Within a mean-field microkinetic model on optB88-vdW//rev-vdW-DF2 (worse than guessing on published processes), thermal ALD of TiSi2 on Si-terminated C54-TiSi2(111) from Ti(CH3CH(CH3)O)4, then SiH2Cl2 (doses: 10 Pa for 2 s then 100 Pa for 10 s, with 5 s purges) (remark: this model missed its lab check; the model has no sink for the precursor's carbon, so any that stays limits growth; saturation is unsure, as dense layers rebuild the surface; no growth of TiSi2, with solid SiC favoured; that may be false, as this functional puts deposition too far uphill) is found to have a net per-cycle Si growth at 200 °C of 0.00 atoms/nm², a net per-cycle Ti growth at 200 °C of 0.00 atoms/nm², a net per-cycle Si growth at 300 °C of 0.00 atoms/nm², a net per-cycle Ti growth at 300 °C of 0.00 atoms/nm², a net per-cycle Si growth at 400 °C of 0.00 atoms/nm² and a net per-cycle Ti growth at 400 °C of 0.00 atoms/nm².